Computed values

| Crystal | Space group | Method | Computed widest gap near the Fermi level [eV] | Computed gap between filled and empty levels [eV] |
|---|---|---|---|---|
| CdZnI4 | P-4m2 | r2SCAN+rVV10 | 2.681 | 2.681 |